crystal & space group & system & theory & work function [eV] \\
\hline
Y$_{3}$Mg$_{2}$RhIr$_{2}$In(010) surface & Amm2 & terminated by half a plane of Mg, with Ir beneath & r2SCAN & 3.5 \\